Calculated properties

At the PBEsol level, the (100) surface of SrCo2Ga2 [P4/nmm] (4.2 Å film) shows a γ$_{surf}$ of 0.9 J m-2.

According to PBEsol, tetragonal ordered Hf$_{0.2}$Ti$_{0.8}$C [I4/m] has a minimum optical phonon frequency ω$_{min}$ at the Γ point (imaginary modes negative) of 217.8 cm^-1.

According to HSE06, a (10$\bar{1}$0)-oriented hexagonal Sc$_{2}$RuAl$_{3}$ surface [P6$_{3}$/mmc] (13.7 Å thick layer) has a calculated VBM–CBM gap of 0.0 eV.

According to HSE06+D3(BJ), a neutral vacant S site (site 4 of 10) in rhombohedral Ta$_{3}$NbMoS$_{10}$ [R3m] (45-atom supercell, referenced to the pure elements) (remark: doubtful: it includes the strain energy of another functional's geometry) has an E$_{form}$ of 3.2 eV.

According to MACE-MPA-0 (machine-learned potential), Mg3TiCoRh3 [I212121] has a G$_{H}$ of 60.47 GPa, an aggregate Young's modulus Y (VRH) of 156.7 GPa, an ω$_{max}$(Γ) of the simulation cell of 332.5 cm^-1, an excess enthalpy over a mechanical mixture of P4/mmm Mg$_{3}$TiRh$_{4}$ and P4/mmm Mg$_{3}$TiCo$_{4}$ of 1.447 meV atom⁻¹, a Voigt-Reuss-Hill Poisson ratio ν$_{VRH}$ of 0.296 and a polycrystalline longitudinal elastic wave velocity v$_{l}$ of 5.500 km/s.

According to HSE06, a (001)-oriented orthorhombic NbRhPt$_{3}$ surface [Cmcm] (5.8 Å thick layer) has a work function of 4.9 eV.

According to r2SCAN, a (100)-oriented orthorhombic PbSbO$_{2}$I surface [Cmcm] (11.5 Å thick layer) has a valence band maximum below the vacuum level of 6.3 eV.

According to r2SCAN+SOC, a (100)-oriented monoclinic PdTe$_{5}$ surface [P2/m] (10.2 Å thick layer) has a work function of 4.8 eV.

At the r2SCAN level, Al3InSbTe3 [Immm] shows a volumetric mass density of 5.628 g cm⁻³, a mean nearest-neighbour distance of 2.876 Å, a lattice parameter a of 5.888 Å, a cell parameter along the b axis of 5.954 Å, a c-axis lattice parameter of 11.79 Å and an average distance d$_{avg}$ from In to the 6 nearest atoms of 2.998 Å.

At the r2SCAN level, a (100)-oriented tetragonal Co$_{6}$Pd surface [I4/mmm] (5.1 Å thick layer) (remark: doubtful: the cells may differ in a second way, such as a distortion that only some of them made, so their differences needn't come from the stated change) shows a work function of 4.5 eV.

According to HSE06+D3(BJ), a sheet of HfSn4S9Se [Cm] (2 layers) has a calculated VBM–CBM gap of 1.4 eV.

According to r2SCAN, the (110) surface of Mn3Au4 [I4/mmm] (11.7 Å film) (remark: not the ground state) has a γ$_{surf}$ of 1.0 J m-2.